tetragonal La2MgSi2 (P4/mbm) / DFT-r2SCAN (remark: +2.31 eV on another face) / r2SCAN-calculated ΔΔE_ads(H − S): 1.77 eV
orthorhombic Ho3Pt2Ga9 (Immm) / DFT-r2SCAN (remark: +1.45 eV on another face) / r2SCAN-calculated ΔΔE_ads(H − S): 2.14 eV
Ca2Rh3Al5 (Ibam) / DFT-r2SCAN / r2SCAN-calculated ΔΔE_ads(H − S): 2.16 eV
orthorhombic LaMgNi2 (Pnma) / DFT-r2SCAN (remark: +2.51 eV on another face) / r2SCAN-calculated ΔΔE_ads(H − S): 2.03 eV